Calculations on the gas-phase protolysis Pt(CH3)2(NH2)Cp + NH3 → Pt(CH3)(NH2)2Cp + CH4 with ωB97X-D3(BJ) yield a reaction entropy ΔS_r (298 K, 1 bar) of -16.9 J/(mol K) and a ΣZPE(products) − ΣZPE(reactants) of -0.1 kJ/mol.
Calculations on the formation of IrH(CH₂CHCH₂)(CH₃)(CO)₂ from Ir(CH₂CHCH₂)(CO)₂ and CH₄ by gas-phase oxidative addition with ωB97X-D3(BJ) yield a reaction entropy ΔS_r (298 K, 1 bar) of -147.0 J/(mol K) and a ΣZPE(products) − ΣZPE(reactants) of 6.1 kJ/mol.
Calculations on the vapor-phase conversion of Si(CH₂CH₃)₂(CH₃)₂ and Zn(C₂H₅)₂ into Si(CH₂CH₃)₃(CH₃) and Zn(C₂H₅)(CH₃) by exchange of ligands with ωB97X-D3(BJ) yield a reaction entropy ΔS_r (298 K, 1 bar) of -0.4 J/(mol K) and a ΣZPE(products) − ΣZPE(reactants) of -0.4 kJ/mol.
Calculations on the gas-phase ligand exchange Ti(N(CH3)2)3Cp + SiH2Cl2 → Ti(N(CH3)2)2CpCl + SiH2ClN(CH3)2 with ωB97X-D3(BJ) yield a reaction entropy ΔS_r (298 K, 1 bar) of 3.8 J/(mol K) and a ΣZPE(products) − ΣZPE(reactants) of 4.5 kJ/mol.
Calculations on the gas-phase reaction Hf(CH3)2Cp2 + SiH(OSiH3)3 → Hf(Si(OSiH3)3)(CH3)2Cp + CpH (second reactant: a molecular model of a hydride; surface modeled: silica) with ωB97X-D3(BJ) (remark: the new group bends back onto the metal, which a surface may not allow) yield a reaction entropy ΔS_r (298 K, 1 bar) of 15.6 J/(mol K) and a ΣZPE(products) − ΣZPE(reactants) of -5.5 kJ/mol.
Calculations on the formation of CoH(SiHCl₂)Cl₂ from CoCl₂ and SiH₂Cl₂ by gas-phase oxidative addition with ωB97X-D3(BJ) (remark: a species has a lower, rearranged form) yield a reaction entropy ΔS_r (298 K, 1 bar) of -122.3 J/(mol K) and a ΣZPE(products) − ΣZPE(reactants) of -6.2 kJ/mol.
With PBE0-D3(BJ), we obtain for the gas-phase reaction Hf(OMe)4 + H2O → Hf(OH)(OMe)3 + MeOH (remark: not checked against measurements) a ΔrS(298 K, 1 bar) of 43 J/(mol K).
Calculations on the gas-phase abstraction Sc(Me-amd)3 + CH3 → Sc(CH3NC(CH2)NCH3)(Me-amd)2 + CH4 (Me-amd: N,N'-dimethylacetamidinate) with ωB97X-D3(BJ) yield a reaction entropy ΔS_r (298 K, 1 bar) of 9.8 J/(mol K) and a ΣZPE(products) − ΣZPE(reactants) of 1.6 kJ/mol.
With ωB97X-D3(BJ), we obtain for the gas-phase addition MoOCl4 + H2S → Mo(OH)(SH)Cl4 a reaction entropy ΔS_r (298 K, 1 bar) of -145.5 J/(mol K) and a ΣZPE(products) − ΣZPE(reactants) of 15.0 kJ/mol.
With ωB97X-D3(BJ), we obtain for the vapor-phase conversion of Ti(CH₃)₂F₂ and Al(CH₃)₃ into Ti(CH₃)₃F and Al(CH₃)₂F by exchange of ligands a reaction entropy ΔS_r (298 K, 1 bar) of 17.4 J/(mol K) and a ΣZPE(products) − ΣZPE(reactants) of -3.4 kJ/mol.
Calculations on the ligand-exchange reaction (cod)Pt(CH₃)₂ + SiH(CH₃)₃ → (cod)PtH(CH₃) + Si(CH₃)₄ in the gas phase (cod: 1,5-cyclooctadiene) with ωB97X-D3(BJ) yield a reaction entropy ΔS_r (298 K, 1 bar) of -1.9 J/(mol K) and a ΣZPE(products) − ΣZPE(reactants) of -0.8 kJ/mol.
With ωB97X-D3(BJ), we obtain for the gas-phase ligand exchange via proton transfer TiI₄ + CH₃C(O)OH → Ti(CH₃C(O)O)I3 + HI a reaction entropy ΔS_r (298 K, 1 bar) of -2.8 J/(mol K) and a ΣZPE(products) − ΣZPE(reactants) of -15.4 kJ/mol.
With ωB97X-D3(BJ), we obtain for the gas-phase protolysis SiH2I2 + CH3SH → SiH2ISCH3 + HI a reaction entropy ΔS_r (298 K, 1 bar) of -9.2 J/(mol K) and a ΣZPE(products) − ΣZPE(reactants) of -5.4 kJ/mol.
Calculations on the vapor-phase conversion of Ta(CH₃)₂Br₃ and Al(CH₃)₃ into Ta(CH₃)₃Br₂ and Al(CH₃)₂Br by exchange of ligands with ωB97X-D3(BJ) yield a reaction entropy ΔS_r (298 K, 1 bar) of 1.8 J/(mol K) and a ΣZPE(products) − ΣZPE(reactants) of 0.6 kJ/mol.
With ωB97X-D3(BJ), we obtain for the gas-phase protolysis SiCl(CH3)3 + CH3C(O)OH → Si(CH3)3(OC(CH3)(O)) + HCl a reaction entropy ΔS_r (298 K, 1 bar) of -19.6 J/(mol K) and a ΣZPE(products) − ΣZPE(reactants) of -11.6 kJ/mol.
Calculations on the gas-phase protolysis Rh(EtCp)(chd) + PH3 → Rh(PH2)(chd) + EtCpH (EtCpH: 1-ethylcyclopentadiene, chd: 1,3-cyclohexadiene) with ωB97X-D3(BJ) yield a reaction entropy ΔS_r (298 K, 1 bar) of 53.9 J/(mol K) and a ΣZPE(products) − ΣZPE(reactants) of 4.1 kJ/mol.
With ωB97X-D3(BJ), we obtain for the gas-phase ligand exchange Ni(EtCp)2 + Al(CH3)3 → Ni(EtCp)(CH3) + Al(EtCp)(CH3)2 a reaction entropy ΔS_r (298 K, 1 bar) of 18.4 J/(mol K) and a ΣZPE(products) − ΣZPE(reactants) of 2.4 kJ/mol.
With ωB97X-D3(BJ), we obtain for the gas-phase ligand exchange Rh(EtCp)(chd) + Al(CH3)3 → Rh(CH3)(chd) + Al(EtCp)(CH3)2 (chd: 1,3-cyclohexadiene) a reaction entropy ΔS_r (298 K, 1 bar) of 25.3 J/(mol K) and a ΣZPE(products) − ΣZPE(reactants) of -1.1 kJ/mol.
Calculations on the vapor-phase conversion of VCl₄ and AlI₃ into VCl₃I and AlClI₂ by exchange of ligands with ωB97X-D3(BJ) yield a reaction entropy ΔS_r (298 K, 1 bar) of 21.8 J/(mol K) and a ΣZPE(products) − ΣZPE(reactants) of -0.1 kJ/mol.
Calculations on the gas-phase ligand exchange Hf(N(CH3)2)4 + AlCl3 → Hf(N(CH3)2)3Cl + Al(N(CH3)2)Cl2 with ωB97X-D3(BJ) yield a reaction entropy ΔS_r (298 K, 1 bar) of -2.6 J/(mol K) and a ΣZPE(products) − ΣZPE(reactants) of 6.1 kJ/mol.
Calculations on the reaction of SiH₃N(CH₃)₂ with PH₃ to form CH₃N(CH₃)SiH₂PH₂ and H₂ in the gas phase with ωB97X-D3(BJ) yield a reaction entropy ΔS_r (298 K, 1 bar) of -35.6 J/(mol K) and a ΣZPE(products) − ΣZPE(reactants) of -9.7 kJ/mol.
Calculations on the vapor-phase conversion of TaHCl₄ and AlH₃ into TaH₂Cl₃ and AlH₂Cl by exchange of ligands with ωB97X-D3(BJ) yield a reaction entropy ΔS_r (298 K, 1 bar) of 16.7 J/(mol K) and a ΣZPE(products) − ΣZPE(reactants) of 5.4 kJ/mol.
Calculations on the formation of Pt(C₂H₅)(CH₃)₂I(CO)₂ from Pt(CH₃)₂(CO)₂ and CH₃CH₂I by gas-phase oxidative addition with ωB97X-D3(BJ) yield a reaction entropy ΔS_r (298 K, 1 bar) of -183.5 J/(mol K) and a ΣZPE(products) − ΣZPE(reactants) of 7.6 kJ/mol.
Calculations on the vapor-phase conversion of WH₂Cl₄ and SiH₄ into WH₃Cl₃ and SiH₃Cl by exchange of ligands with ωB97X-D3(BJ) yield a reaction entropy ΔS_r (298 K, 1 bar) of 11.4 J/(mol K) and a ΣZPE(products) − ΣZPE(reactants) of 5.8 kJ/mol.
Calculations on the gas-phase reaction MoO2Br2 + Si(NH2)4 → MoO2(NH2)Br + SiBr(NH2)3 (second reactant: a molecular model of an amino group; surface modeled: silicon nitride) with ωB97X-D3(BJ) (remark: the pair has a much lower bound form, so the molecule may stay on the site instead) yield a reaction entropy ΔS_r (298 K, 1 bar) of 26.1 J/(mol K) and a ΣZPE(products) − ΣZPE(reactants) of -2.8 kJ/mol.
Calculations on the gas-phase metathesis of Si(CH₃)₄ with SiH₃N(CH₃)₂ yielding Si(CH₃)₃(N(CH₃)₂) and SiH₃CH₃ with ωB97X-D3(BJ) yield a reaction entropy ΔS_r (298 K, 1 bar) of 4.8 J/(mol K) and a ΣZPE(products) − ΣZPE(reactants) of -0.8 kJ/mol.
Calculations on the bimolecular gas-phase insertion step GeH₂ + In(CH₃)₃ → In(GeH₂CH₃)(CH₃)₂ with ωB97X-D3(BJ) yield a reaction entropy ΔS_r (298 K, 1 bar) of -145.9 J/(mol K) and a ΣZPE(products) − ΣZPE(reactants) of 16.7 kJ/mol.
With ωB97X-D3(BJ), we obtain for the vapor-phase conversion of TiHI₃ and SiH₄ into TiH₂I₂ and SiH₃I by exchange of ligands a reaction entropy ΔS_r (298 K, 1 bar) of 27.0 J/(mol K) and a ΣZPE(products) − ΣZPE(reactants) of -2.9 kJ/mol.
With ωB97X-D3(BJ), we obtain for the reaction of Ti(OH)I₃ with H₂O to form Ti(OH)₂I₂ and HI in the gas phase (remark: a structure keeps a stray imaginary mode) a reaction entropy ΔS_r (298 K, 1 bar) of -2.7 J/(mol K) and a ΣZPE(products) − ΣZPE(reactants) of -8.6 kJ/mol.
With ωB97X-D3(BJ), we obtain for the gas-phase oxidative addition TaHCp2 + Si2H6 → TaH(SiH3)2Cp2 a reaction entropy ΔS_r (298 K, 1 bar) of -203.2 J/(mol K) and a ΣZPE(products) − ΣZPE(reactants) of 18.6 kJ/mol.
Calculations on the gas-phase reaction CoCp(CO)2 + Si(OH)(OSiH3)3 → Co(OH)(CO)2 + Si(OSiH3)3(cyclo[CHCHCHCHCH]) (second reactant: a molecular model of a lone silanol; surface modeled: silica) with ωB97X-D3(BJ) yield a reaction entropy ΔS_r (298 K, 1 bar) of 22.6 J/(mol K) and a ΣZPE(products) − ΣZPE(reactants) of -11.3 kJ/mol.
With ωB97X-D3(BJ), we obtain for the vapor-phase conversion of In(CH₃)₃ and SiCl(CH₃)₃ into In(CH₃)₂Cl and Si(CH₃)₄ by exchange of ligands a reaction entropy ΔS_r (298 K, 1 bar) of -23.9 J/(mol K) and a ΣZPE(products) − ΣZPE(reactants) of 4.4 kJ/mol.